formula, symmetry, functional, computed lowest direct bandgap [eV]
HfSnS4, P-3m1, GLLB-SC, 2.563